Computed values

| compound | symmetry | theory | result |
|---|---|---|---|
| NaAuBr₄ (sodium gold bromide) | I4/mcm | r²SCAN+rVV10 | frequency of the lowest-lying optical mode 37 cm-1; highest zone-centre phonon wavenumber with the longitudinal-optical (LO) correction 238 cm-1; ν(Na) for oscillation in unison with its own images 117 cm-1 |
| Sn3O4 | C2/m | r²SCAN+rVV10 | frequency of the lowest-lying optical mode 82 cm-1; highest zone-centre phonon wavenumber with the longitudinal-optical (LO) correction 713 cm-1; total width of the hyperbolic bands 388 cm-1 |
| CuIn5S8 | F-43m | r²SCAN+rVV10 | frequency of the lowest-lying optical mode 51 cm-1; highest zone-centre phonon wavenumber with the longitudinal-optical (LO) correction 369 cm-1 |
| NbO2(ClO2) | P21 | r²SCAN+rVV10 | frequency of the lowest-lying optical mode 57 cm-1; highest zone-centre phonon wavenumber with the longitudinal-optical (LO) correction 933 cm-1; total width of the hyperbolic bands 658 cm-1; ω_min of the polar optical modes 57 cm-1 |
| cubic CsSnCl3 | Pm-3m | r²SCAN+rVV10 | frequency of the lowest-lying optical mode -58 cm-1; highest zone-centre phonon wavenumber with the longitudinal-optical (LO) correction 224 cm-1 |
| LiTaN₂ (lithium tantalum nitride) | I4₁/amd | r²SCAN+rVV10 | frequency of the lowest-lying optical mode 53 cm-1; highest zone-centre phonon wavenumber with the longitudinal-optical (LO) correction 806 cm-1 |
| Pb₃Te₂Se | P-3m1 | r²SCAN+rVV10 | frequency of the lowest-lying optical mode 36 cm-1; highest zone-centre phonon wavenumber with the longitudinal-optical (LO) correction 138 cm-1 |
| NaLiZnTe₂ (sodium lithium zinc telluride) | I-4m2 | r²SCAN+rVV10 | frequency of the lowest-lying optical mode 39 cm-1; highest zone-centre phonon wavenumber with the longitudinal-optical (LO) correction 356 cm-1; ν(Na) for oscillation in unison with its own images 71 cm-1 |
| orthorhombic PbCl₂ | - | r²SCAN+rVV10 | frequency of the lowest-lying optical mode 26 cm-1; highest vibrational frequency 226 cm-1 |
| SrPbCl₄ (strontium lead chloride) | Pmn2₁ | r²SCAN+rVV10 | frequency of the lowest-lying optical mode 28 cm-1; highest vibrational frequency 240 cm-1 |
| BiSeBr | Pnma | r²SCAN+rVV10 | frequency of the lowest-lying optical mode 23 cm-1; highest zone-centre phonon wavenumber with the longitudinal-optical (LO) correction 188 cm-1 |
| KNa₄I₄Cl | I4/m | r²SCAN+rVV10 | frequency of the lowest-lying optical mode 52 cm-1; highest zone-centre phonon wavenumber with the longitudinal-optical (LO) correction 193 cm-1; ν(Na) for oscillation in unison with its own images 129 cm-1 |